Re3MoS5Se3 [Pm] | PBE+D3(BJ) | formation energy: -0.5 eV/atom
Sn2GeSiO8 [Pm] | vdW-DF-cx (remark: doubtful: it includes the strain energy of another functional's geometry) | formation energy: -1.9 eV/atom
In2BP2As [I-4m2] | DFT-PBEsol | formation energy: 0.1 eV/atom
ordered YSc0.5In0.5Al4N6 [Cm] | DFT-r2SCAN | formation energy: -1.6 eV/atom